{"formula": "diffusion of subsurface S toward the Rh(100) surface", "case": "1.7 S atoms/nm², from the most stable site 2.15–4.3 Å below the surface to the most stable surface site", "xc": "rev-vdW-DF2 + harmonic transition-state theory", "remark": "not checked against measurements; the saddle leads to a state with a displaced host atom", "log10 of the rate constant in s⁻¹ (200 °C)": 10.5, "log10 of the rate constant in s⁻¹ (300 °C)": 11.0, "log10 of the rate constant in s⁻¹ (400 °C)": 11.3}
{"formula": "cubic AlAs", "sg": "F-43m, no. 216", "case": "O_As at the As core of the 90° Shockley partial dislocation, Burgers vector 1/6⟨112⟩, line along ⟨110⟩, glide plane (111), core structure: glide set, with the double-period reconstruction, one defect per 16.1 Å of line", "xc": "HSE06 on r²SCAN geometries", "remark": "the same calculation in r2SCAN missed its lab check in Si; includes the potential of a charged line, which depends on the cell", "binding energy to the dislocation (positive if they attract, Fermi level 0.77 eV above the valence band) [eV]": 1.88, "binding energy to the dislocation (positive if they attract, Fermi level 1.45 eV above the valence band) [eV]": 3.48}
{"formula": "second transition state in the aqueous cleavage of the In-N bond of InCl2(H2O)-NHIn(OH)2(H2O) (a cluster model of InN) by H2O2 (keeping its O-O bond)", "case": "3 further explicit waters, etchant at 1 mol/L, a path on which the metal first binds the new group; at this point: In-N breaks and 2 H transfers", "xc": "B3LYP-D4/C-PCM", "In-N distance (bond to the leaving group) [Å]": 2.875, "magnitude of the imaginary frequency [cm-1]": 174}
{"formula": "O vacancy decorated with 2 H atoms near the amorphous ZrO2/amorphous SiO2 interface", "case": "d_int = 0.3 Å (in a-ZrO2, from interface #1)", "xc": "HSE06", "remark": "one site in one model; a lower structure may be missing; the passivant doesn't stay bonded at the defect; a nearby site is lower; a lower state of another sort isn't counted; an unsure charge correction; not checked against measurements", "binding energy (positive if bound) relative to 2 free H atoms (Fermi level at the VBM of amorphous ZrO2) [eV]": 10.22, "binding energy (positive if bound) relative to 2 free H atoms (Fermi level at mid-gap of amorphous ZrO2) [eV]": 5.16}
{"formula": "tetragonal Mo2N", "sg": "I41/amd, no. 141", "case": "freestanding 1.19-nm-thick (001)-oriented thin film, thickness 18 atomic layers, T = 300 K, transport along the less conducting of the in-plane <100> axes", "xc": "PBEsol + non-self-consistent spin-orbit coupling on rescaled r²SCAN geometries", "remark": "not checked against measurements", "ballistic conductance per width (Fermi level shifted by -0.2 eV) [G₀/nm]": 8.48, "ballistic conductance per width (Fermi level shifted by -0.1 eV) [G₀/nm]": 8.02, "ballistic conductance per width (Fermi level shifted by +0.1 eV) [G₀/nm]": 5.64, "ballistic conductance per width (Fermi level shifted by +0.2 eV) [G₀/nm]": 6.62}
{"formula": "hydroxylated wurtzite-phase ZnO(10-10) carrying 3.0 terminal and 3.0 bridging OH with 3.0 co-adsorbed H2O per nm²", "case": "surface O atom (bonded to H, and to Mo of the adsorbate; donating an H bond to O; 2.3 Å above the adsorbate-free surface's top heavy atom) beside reacted MoO2Cl2 (split into ClHMoO3 (with OH from the slab, with no bond to the surface) and Cl (on Zn)), surface coverage 0.75 nm⁻²", "xc": "HSE06 ΔSCF on r²SCAN+rVV10 geometries", "remark": "its lab check passed, but had no case like this; other products may be lower; less sure, as electrons probably drifted into a level that the hole pulls down", "core-level O 1s binding energy (from the vacuum level of the adsorbate-free surface, calibrated to one measured line) [eV]": 536.81, "core-level O 1s binding-energy shift (relative to the substrate's own line) [eV]": 1.86}
{"formula": "reaction Ni(CH3NC(CH3)NCH2)(Me-amd)* → Ni(Me-amd)* + CH3NC(CH3)NCH2* on Al-terminated Ni2Al3(10-11)", "case": "Me-amd: N,N'-dimethylacetamidinate", "xc": "optB88-vdW//rev-vdW-DF2", "remark": "this method puts whole depositions too far uphill", "reaction energy (each species adsorbed separately) [eV]": -0.68}
{"formula": "gas-phase dissociative electron attachment e⁻ + SnMe3(SMe) → SnMe3 + SMe⁻", "xc": "CCSD(T)//ωB97X-D3(BJ)", "remark": "not checked against measurements", "thermochemical threshold energy at 0 K [eV]": 1.33}
{"formula": "(V_O + F) near the interface of GaN(0001) with overlying Al2SiO5", "case": "N-face (000-1) GaN/a-Al2SiO5 interface 2, 1.1 Å into the Al2SiO5", "xc": "HSE06", "remark": "one site in one model; a lower structure may be missing; not checked against measurements", "passivation reaction energy (negative if exothermic) exchanging atoms with F2 molecules (Fermi level at mid-gap of GaN) [eV]": -4.38, "passivation reaction energy (negative if exothermic) from HF, releasing 1/2 H2 (Fermi level at mid-gap of GaN) [eV]": -1.47}
{"formula": "MgO", "case": "Mg-site Rh (RhMg), charge +2, spin 1/2, about D4h symmetry, nucleus: O with 1 Rh at 2.04 Å and 5 Mg at 2.13 to 2.22 Å, 2.04 Å from the atom with the most spin, mean of 2 alike", "xc": "DD-PBE0 on HSE06 geometries", "isotropic ¹⁷O hyperfine coupling a [MHz]": -0.43, "axial ¹⁷O hyperfine coupling b (A∥ = a + 2b) [MHz]": 1.23, "quadrupole coupling eQVzz/h of ¹⁷O [MHz]": -6.11, "net spin on the atom (in its Voronoi cell) [electrons]": -0.013}
{"formula": "product complex of the gas-phase ligand exchange Ir(acac)(cod) + AlCl3 → Ir(cod)Cl + Al(acac)Cl2", "case": "singlet; acac: acetylacetonate, cod: 1,5-cyclooctadiene", "xc": "PBE0-D3(BJ)//ωB97X-D3(BJ)", "remark": "not checked against measurements", "enthalpy at 298 K relative to the separated reactants [kJ/mol]": -187.7}
{"formula": "fourth transition state in the aqueous cleavage of the Si-O bond of Si(OH)F2-OSi(OH)3 (a cluster model of SiO2) by HO2⁻ (keeping its O-O bond)", "case": "3 further explicit waters, etchant at 1 mol/L, associative path; at this point: Si-O breaks", "xc": "B3LYP-D4/C-PCM", "Si-O distance (bond to the leaving group) [Å]": 2.364, "magnitude of the imaginary frequency [cm-1]": 82}
{"formula": "HfO2 with the monoclinic P21/c structure and dual cation substitution by Al (9.38%) and P (9.38%)", "case": "σ = 0, single SQS configuration, Hf26Al3P3O64", "xc": "r²SCAN+rVV10", "mean static permittivity (at fixed strain)": 16.8, "lowest principal static permittivity (at fixed strain)": 14.2, "middle principal static permittivity (at fixed strain)": 16.0, "highest principal static permittivity (at fixed strain)": 20.3}
{"formula": "galena (PbS)", "sg": "Fm-3m, no. 225", "case": "Cr interstitial (Cr_i)", "xc": "r²SCAN+rVV10 with HSE06 band edges", "remark": "a lower state may be missing; spin-orbit coupling matters here, and is left out; less sure for a partly filled d or f shell; this method missed its lab check", "transition level above valence band (+2/+1) [eV]": 0.33, "transition level below conduction band (+2/+1) [eV]": 0.48}
{"formula": "the gas-phase ligand exchange WH2Br3 + SiH4 → WH3Br2 + SiH3Br", "xc": "ωB97X-D3(BJ)", "reaction entropy at 298 K and 1 bar [J/(mol K)]": 11.5, "zero-point contribution to the reaction enthalpy [kJ/mol]": 2.4}
{"formula": "clean m-HfO2(001)", "case": "surface Hf atom (bonded to 5 O and H; 0.9 Å below the adsorbate-free surface's top heavy atom) beside reacted trisilylamine (split into H8NSi3 (on Hf and O) and H (on Hf)), surface coverage 0.95 nm⁻²", "xc": "PBEsol ΔSCF on r²SCAN+rVV10 geometries", "remark": "its lab check passed, but had no case like this; the surface is metastable, as it has a lower form; other products may be lower; less sure for a transition metal in a compound", "core-level Hf 4f7/2 binding-energy shift (relative to the substrate's own line) [eV]": -0.24}
{"formula": "monoclinic ZrO2", "sg": "P21/c", "case": "Ga on Zr's site next to interstitial F, in its lowest form at each charge", "xc": "HSE06", "remark": "not checked against measurements", "lowest principal value of the elastic dipole (positive if it expands the crystal) (charge -2, Fermi level at the valence band top) [eV]": -9.7, "middle principal value of the elastic dipole (positive if it expands the crystal) (charge -2, Fermi level at the valence band top) [eV]": -1.1, "highest principal value of the elastic dipole (positive if it expands the crystal) (charge -2, Fermi level at the valence band top) [eV]": 4.6}
{"formula": "amorphous Si52N56H16 (a model of Si-rich SiN:H at 13 at.% H concentration)", "case": "one NH3 molecule, at one cell's bottleneck, in a ring of 10 Si and 6 N atoms, centred 1.33 Å from the nearest atom of the undisturbed glass, closest contact H to H 1.65 Å, at the transition state", "xc": "r²SCAN+rVV10", "remark": "the glass is a bond-switching model; for the intact gas, which may also react with the glass; a lower path may be missing", "harmonic wavenumber of the guest with the glass held still (7th highest mode) [cm-1]": 750, "harmonic wavenumber of the guest with the glass held still (8th highest mode) [cm-1]": 620, "harmonic wavenumber of the guest with the glass held still (9th highest mode) [cm-1]": 450, "harmonic wavenumber of the guest with the glass held still (10th highest mode) [cm-1]": 340, "harmonic wavenumber of the guest with the glass held still (11th highest mode) [cm-1]": 270}
{"formula": "a shorted capacitor of tetragonal (P4mm) BaTiO3 (001) on SrO-ended SrRuO3(001) and under Pd(001)", "case": "17 cation planes thick, ending in TiO2, cubic perovskite SrRuO3 and fcc Pd strained to fit the film, abrupt single-domain model, polarized away from the top interface, reached by spontaneous reversal from the opposite polarity", "xc": "PBEsol on r²SCAN+rVV10 geometries", "remark": "not checked against measurements; sensitive to spin; a band edge is near the Fermi level in r2SCAN+rVV10, so carriers may spill into the film", "out-of-plane electric field in the film (negative if it opposes the polarization) [MV/cm]": -1.0}
{"formula": "amorphous In-Ga oxide (In:Ga = 1:1)", "case": "Ga atom (with a share of the trapped electrons; neighbours O at 1.87, 1.95 and 1.96 Å; nearest metal In at 3.06 Å; 1.57 Å from the defect) at an O vacancy (charge 0; the missing O was bonded to 3 In and 1 Ga; nearest metals Ga at 1.6 Å, In at 2.1 Å, In at 2.3 Å, In at 2.6 Å and In at 3.2 Å)", "xc": "r2SCAN", "remark": "not checked against measurements; a learned potential made the glass; with the core hole its sign may differ", "initial-state Ga 1s binding-energy shift (relative to its element's mean in the defect-free film) [eV]": -0.02, "initial-state Ga 1s binding-energy shift (relative to the same atom without the defect) [eV]": 0.11}
{"formula": "migration of copper in the plane of the coincidence interface between Al(111) and the Ti-terminated (111) face of TiN", "case": "surface cell ratio 13:12, misorientation 16.1°, ε1 = -1.7% and ε2 = -1.7% in TiN", "xc": "PBEsol", "remark": "the same calculation in r2SCAN missed its lab check; an idealized interface", "energy of the substitutional Cu above the most stable state of Cu there [eV]": 0.00, "energy of the pair of substitutional Cu and a vacancy on Al sites above the most stable state of Cu there [eV]": 0.58, "energy of the Cu interstitial or interstitialcy above the most stable state of Cu there [eV]": 0.54}
{"formula": "product-side complex on the gas-phase silylation pathway from NbBr5 + Si2Cl6 to Nb(SiCl3)Br4 + SiBrCl3", "case": "spin-zero state", "xc": "ωB97X-D3(BJ)", "entropy at 298 K and 1 bar relative to the separated reactants [J/(mol K)]": -167.8, "Nb-Cl distance (additional bond between the two reactants) [Å]": 2.95, "Nb-Cl Mayer bond order (additional bond between the two reactants)": 0.31, "total Hirshfeld charge on the first reactant's atoms [e]": 0.02}
{"formula": "SiClCH2CHCH2(a) → SiCH2CHCH2(a) + Cl(a) on CoSi2(110)-Co/Si", "xc": "harmonic transition-state theory on rev-vdW-DF2", "remark": "this method missed its lab check on barriers; the surface itself rearranges", "log10 of the forward rate constant in s⁻¹ (200 °C)": 6.3, "log10 of the forward rate constant in s⁻¹ (300 °C)": 7.6, "log10 of the forward rate constant in s⁻¹ (400 °C)": 8.5}
{"formula": "alpha-quartz SiO2", "sg": "P3221", "case": "C on O's site next to a vacancy of O, net spin 2 μB at charge 0 and 1 μB at charge -1", "xc": "HSE06", "remark": "the spin is unsure; such barriers missed their lab check, and real ones can be far lower", "Marcus capture barrier (electron capture at charge 0) [eV]": 1.10, "classical capture barrier from the configuration-coordinate curves (hole capture at charge -1) [eV]": 2.42, "Marcus capture barrier (hole capture at charge -1) [eV]": 2.14}